First-principles data

Calculations on ZrMo2SiC4 in P3m1, trigonal with hybrid DFT (HSE06) yield a lowest optical-branch frequency at the BZ center (negative for an imaginary mode) of 84.41 cm⁻¹.

Calculations on Y2TeS in P63/mmc with BEEF-vdW yield a lowest optical-branch frequency at the BZ center (negative for an imaginary mode) of 74.16 cm⁻¹.

Calculations on LaInSe2 in P21, monoclinic with DFT (r2SCAN) yield a lowest optical-branch frequency at the BZ center (negative for an imaginary mode) of 19.76 cm⁻¹.

Calculations on BaLaAgS3 in Cmcm, orthorhombic (-1.5% uniaxial deformation along [001]) with DFT (PBEsol) yield a lowest optical-branch frequency at the BZ center (negative for an imaginary mode) of 49.34 cm⁻¹.

With GFN1-xTB (tight binding), we obtain for beta-Sn a lowest optical-branch frequency at the BZ center (negative for an imaginary mode) of -56.25 cm⁻¹.

Calculations on AuAgIn3Sn in Pmm2 (at 3 GPa) with DFT (PBEsol) yield a lowest optical-branch frequency at the BZ center (negative for an imaginary mode) of 51.53 cm⁻¹.

Calculations on BaIrNiCu in R3m, rhombohedral ((0001)-plane biaxial strain: +1.6%) with PET-OMat-S (machine-learned potential) yield a lowest optical-branch frequency at the BZ center (negative for an imaginary mode) of 46.75 cm⁻¹.

With DFT (PBEsol), we obtain for Cu4ZnAl in C2/m, monoclinic ((100)-plane biaxial strain: -1.5%) a lowest optical-branch frequency at the BZ center (negative for an imaginary mode) of 129.5 cm⁻¹.

Calculations on CsLiZnF6 in P312, trigonal (using the CsLiHgF6 cell parameters) with DFT (PBEsol) yield a lowest optical-branch frequency at the BZ center (negative for an imaginary mode) of 43.24 cm⁻¹.

Calculations on PdNi2Al in P4/mmm, tetragonal with hybrid DFT (HSE06) yield a lowest optical-branch frequency at the BZ center (negative for an imaginary mode) of 153.4 cm⁻¹.

Calculations on Au5Ag in P4/mmm, tetragonal with MACE-MPA-0 (machine-learned potential) yield a lowest optical-branch frequency at the BZ center (negative for an imaginary mode) of 34.10 cm⁻¹.

Calculations on La4Au3Li in P4/mmm, tetragonal with PET-OMat-S (machine-learned potential) yield a lowest optical-branch frequency at the BZ center (negative for an imaginary mode) of 25.64 cm⁻¹.

With CHGNet 0.3.0 (machine-learned potential), we obtain for B20 PtAl in P213, cubic ((111)-plane biaxial strain: +1.6%) a lowest optical-branch frequency at the BZ center (negative for an imaginary mode) of 46.79 cm⁻¹.

With DFT (PBEsol), we obtain for Pd2Ni in I4/mmm, tetragonal (+3% strain along [001], no Poisson relaxation) a lowest optical-branch frequency at the BZ center (negative for an imaginary mode) of 118.9 cm⁻¹.

Calculations on MgAl2S4 in P-42m, tetragonal with HSE12 yield a lowest optical-branch frequency at the BZ center (negative for an imaginary mode) of 138.5 cm⁻¹.

Calculations on SiO2 in I-42d, tetragonal (+1% uniaxial deformation along [110]) with DFT (r2SCAN) yield a lowest optical-branch frequency at the BZ center (negative for an imaginary mode) of 135.6 cm⁻¹, an orientationally averaged electronic relative permittivity ε_r,∞ of 2.140 and a direction-averaged n(0) of 1.463. In the lab, unstrained SiO2 (tridymite) shows a refractive index of 1.47 (at 589 nm). In the lab, unstrained SiO2 (α-quartz, P3121) shows an electronic permittivity of 2.4.

Calculations on K6O2S in P-31m, trigonal (at 3 GPa) with hybrid DFT (HSE06) yield a lowest optical-branch frequency at the BZ center (negative for an imaginary mode) of -47.53 cm⁻¹.

Calculations on Nb2RuNi in P4/mmm, tetragonal with hybrid DFT (HSE06) yield a lowest optical-branch frequency at the BZ center (negative for an imaginary mode) of 121.4 cm⁻¹.

Calculations on BaBi in P-62m, hexagonal with DFT (PBEsol) yield a lowest optical-branch frequency at the BZ center (negative for an imaginary mode) of 40.37 cm⁻¹.

With DFT (PBEsol), we obtain for TiPtNi2 in P4/mmm, tetragonal a lowest optical-branch frequency at the BZ center (negative for an imaginary mode) of 148.6 cm⁻¹, a phonon resistivity ρ_ph perpendicular to c at T = 300 K of 10.88 μΩ·cm, a ρ_ph(300 K) along c of 14.31 μΩ·cm, an EPC constant λ of 0.063 and a mean free path l_e of conduction electrons at 300 K of 42.65 nm.

Calculations on BaRuP in P4/nmm, tetragonal with MACE-MPA-0 (machine-learned potential) yield a lowest optical-branch frequency at the BZ center (negative for an imaginary mode) of 56.36 cm⁻¹.

Calculations on Mo6RuNi in Pm-3, cubic with hybrid DFT (HSE06) yield a lowest optical-branch frequency at the BZ center (negative for an imaginary mode) of 82.18 cm⁻¹.

With DFT-LDA, we obtain for SrAuAs in P63/mmc, hexagonal (using the SrAgAs cell parameters) (remark: doubtful: differences from other cells or methods may come from unequal k-meshes, smearings or other settings) a lowest optical-branch frequency at the BZ center (negative for an imaginary mode) of 40.73 cm⁻¹.

With HSE12, we obtain for AcSCl in F-43m (+1% biaxial strain in the (111) plane, other dimensions held) a lowest optical-branch frequency at the BZ center (negative for an imaginary mode) of 144.3 cm⁻¹.